With HSE, we obtain for the Li–vacancy complex (Li_Zn–Vac_In) in Ga1 In1 O4 Zn1 in No. 10 (with its cations ordered, in its lowest form at each charge) (remark: the pair may not be bound; the supercell may bias an open shell's anisotropy; not checked against measurements) a slope of the formation energy with tensile biaxial strain in the (001) plane (charge -3, Fermi level at the valence band top) of -95 meV/% and a slope of the formation energy with tensile strain under uniaxial stress along [100] (charge -3, Fermi level at the valence band top) of -11 meV/%.
With DD-r2SCAN, we obtain for the In–vacancy complex (In_Ga–Vac_Ga) in monoclinic Ga₂O₃ (in its lowest form at each charge) (remark: the supercell may bias an open shell's anisotropy; not checked against measurements) a slope of the formation energy with tensile biaxial strain in the (001) plane (charge -1, Fermi level at the valence band top) of -17 meV/% and a slope of the formation energy with tensile strain under uniaxial stress along [100] (charge -1, Fermi level at the valence band top) of -37 meV/%.